| Formula | Symmetry | Functional | Result |
|---|---|---|---|
| trigonal Mg2Au3Ga | P-3m1 | r2SCAN | DOS at the Fermi level 0.25 per eV per atom |
| Li3ScCd4 | P4/mmm | r2SCAN | DOS at the Fermi level 0.46 per eV per atom |
| hexagonal Mg2Ga | P-62m | r2SCAN | imaginary part of the interband dielectric function at 3 eV 12; imaginary part of the interband dielectric function at 5 eV 2.0 |
| orthorhombic Pb2SnS4 | Cmmm | HSE06 | calculated energy gap 0.79 eV |
| tetragonal VCrMn2 | P4/mmm | r2SCAN | worst-axis resistivity scaling figure of merit ρ_0 × λ 13.9 ×10⁻¹⁶ Ω m²; spin polarisation of the current 100 % |
| monoclinic Ag3ZnGa | C2/m | r2SCAN | bare Drude plasma energy 6.06 eV; lowest unscreened intraband plasma energy over electric-field directions 5.72 eV; first (lowest) plasmon energy 8.83 eV; localised surface plasmon Q factor (−ε_1/ε_2) for 633 nm light 0.69; solar absorptance at zero transmittance 26 %; luminous transmittance T_lum for a 10 nm thin film 23 % |
| tetragonal La2Ni4CuAs3 | P-4m2 | r2SCAN | orbital-resolved DOS at E_F for La 5d (eV⁻¹ per La atom) 0.46; orbital-resolved DOS at E_F for La 4f (eV⁻¹ per La atom) 0.076; orbital-resolved DOS at E_F for Ni 3d (eV⁻¹ per Ni atom) 0.59; orbital-resolved DOS at E_F for Cu 3d (eV⁻¹ per Cu atom) 0.10; orbital-resolved DOS at E_F for As 4s (eV⁻¹ per As atom) 0.016; orbital-resolved DOS at E_F for As 4p (eV⁻¹ per As atom) 0.28 |
| triclinic C13H13BrCuN2O2 | P-1 | r²SCAN+rVV10 | electron mass 5° off the c-axis 29 mₑ |
| orthorhombic LaRhAl | Pnma | r2SCAN | 5d orbital population per La atom (occupied states) 2.2; La 5d-band center vs. E_F (occupied states) -2.35 eV; 4f orbital population per La atom (occupied states) 0.2; La 4f-band center vs. E_F (occupied states) -1.78 eV; 4d orbital population per Rh atom (occupied states) 8.4; Rh 4d-band center vs. E_F (occupied states) -2.48 eV |
| tetragonal La2SF4 | P42/mnm | r2SCAN | average QTAIM atomic volume of La 17.9 Å³; average QTAIM atomic volume of S 26.3 Å³; average QTAIM atomic volume of F 12.4 Å³ |
| tetragonal CsNaH2 | P4/nmm | r2SCAN | energy above the convex hull 2 meV/atom; cohesion energy 1.88 eV atom⁻¹; density 2.91 g/cm3 |
| orthorhombic La2Au3Ge5 | Ibam | r2SCAN | average QTAIM atomic volume of La 22.8 Å³; average QTAIM atomic volume of Au 24.0 Å³; average QTAIM atomic volume of Ge 19.0 Å³ |
| Sr2SmCu2NbO8 | I4/mcm | r²SCAN+U | largest local spin moment inside an atomic sphere, neglecting 4f moments 0.60 μB; mean spin splitting ⟨ΔE_s⟩ of the filled bands (topmost 1 eV) 0.003 eV; avg. spin splitting (CBM to CBM + 1 eV) 0.00 eV; altermagnetic stabilisation energy, min E_other − min E_AM 0.0 meV per magnetic atom |
| Nb2MoSe6 | C2/m | r²SCAN+rVV10 | closest Nb–Se contact distance 2.48 angstrom; closest Mo–Se contact distance 2.59 angstrom |
| orthorhombic Ca2Ag3F7 | Cmc21 | r²SCAN shifted to the HSE06 gap | direct absorption onset at α = 1 μm⁻¹ 3.89 eV; calculated optical absorption onset relative to E_g 0.59 eV; direct absorption onset at α = 10 μm⁻¹ 6.33 eV; α at 589 nm (direct transitions only) 0.00 per μm; ideal solar cell efficiency η (thickness L = 0.5 μm, direct absorption) 0.4 % |
| BaCaCoF6 | P-31c | r²SCAN+U | magnetic moment 0.33 μB per atom |
| orthorhombic NiCoVS4 | Imma | r2SCAN | magnetic moment on the nickel atom -0.34 μB; magnetic moment on the cobalt atom 0.56 μB; magnetic moment on the vanadium atom 1.34 μB |
| orthorhombic Zn5Al | Cmmm | r2SCAN | 3d orbital population per Zn atom (occupied states) 10; Zn 3d-band center vs. E_F (occupied states) -7.91 eV; 3p orbital population per Al atom (occupied states) 3.4; Al 3p-band center vs. E_F (occupied states) -4.25 eV |
| orthorhombic Pd2PtCu | Cmcm | r2SCAN | calculated energy gap 0.00 eV |
| Mg2MnN3 | Cmc21 | r2SCAN | modulus of the manganese nuclear quadrupole coupling e²Qq/h 21.2 MHz; highest ν_NQR(Mn) 6.27 MHz |
| orthorhombic Pd6Ag5Te | Immm | r2SCAN | orbital-resolved DOS at E_F for Pd 4d (eV⁻¹ per Pd atom) 0.26; orbital-resolved DOS at E_F for Ag 4d (eV⁻¹ per Ag atom) 0.050; orbital-resolved DOS at E_F for Te 5s (eV⁻¹ per Te atom) 0.065; orbital-resolved DOS at E_F for Te 5p (eV⁻¹ per Te atom) 0.59 |
| tetragonal CsNpF8 | P4/nmm | r²SCAN shifted to the HSE06 gap+SOC | real part of the refractive index at 589 nm with the electric field perpendicular to c 1.92; refractive index along the c axis at 589 nm 1.94 |
| ScCd3 | P63/mmc | r2SCAN | bare Drude plasma energy 4.48 eV; first (lowest) plasmon energy 9.59 eV; localised surface plasmon Q factor (−ε_1/ε_2) for 633 nm light 0.36; solar absorptance at zero transmittance 38 %; luminous transmittance T_lum for a 10 nm thin film 31 %; width of the hyperbolic region 0.00 eV |
| BaAg2CrSe4 | I222 | r²SCAN+rVV10 | magnetic moment 0.26 μB per atom |
| monoclinic Ca6Ag3Sn5 | Cm | r2SCAN | formation enthalpy -0.62 eV atom⁻¹ |
| PrAg2In | Fm-3m | r2SCAN | DOS at the Fermi level 0.32 per eV per atom |
| CsPaGeO5 | C2/c | HSE06 | calculated E_g^dir 5.04 eV; calculated band gap with SOC 4.72 eV; calculated minimum direct band gap with spin-orbit coupling 4.72 eV |
| tetragonal Ca3Mn2Si3O12 | I41/a | r²SCAN+U shifted to the HSE06 gap | direct absorption onset at α = 1 μm⁻¹ 2.99 eV; calculated optical absorption onset relative to E_g 0.01 eV; direct absorption onset at α = 10 μm⁻¹ 4.42 eV; α at 589 nm (direct transitions only) 0.00 per μm; ideal solar cell efficiency η (thickness L = 0.5 μm, direct absorption) 3.0 % |
| Ba2BiRuO6 | P63/mmc | r2SCAN | average Ba Bader charge 1.63 e; average Bi Bader charge 1.98 e; average Ru Bader charge 2.01 e; average O Bader charge -1.21 e |
| monoclinic Rb3LaSc2Se6 | C2/m | r²SCAN+rVV10 | energy above the convex hull 23 meV/atom; cohesion energy 4.53 eV atom⁻¹; density 4.53 g/cm3 |
| monoclinic Na3Mn2ScSe6 | C2/m | r2SCAN | modulus of the scandium nuclear quadrupole coupling e²Qq/h 1.77 MHz; highest ν_NQR(Sc) 0.378 MHz |
| monoclinic Sr2LuSbO6 | C2/m | r²SCAN shifted to the HSE06 gap | direct absorption onset at α = 1 μm⁻¹ 5.67 eV; calculated optical absorption onset relative to E_g 0.17 eV; direct absorption onset at α = 10 μm⁻¹ 6.31 eV; α at 589 nm (direct transitions only) 0.00 per μm; ideal solar cell efficiency η (thickness L = 0.5 μm, direct absorption) 0.0 % |